r2SCAN+D3(BJ) run on TaW3S7Se (#6), neutral Se-on-W antisite (Se_W) (next to 5 S and 1 Se), 24-atom supercell, referenced to the pure elements finished: defect formation energy = 6.01 eV
DFT-LDA run on Ag2CuAl9 (#147), neutral Ag interstitial (Ag_i), 36-atom supercell, referenced to the pure elements (remark: doubtful: it includes the strain energy of another functional's geometry) finished: defect formation energy = 0.14 eV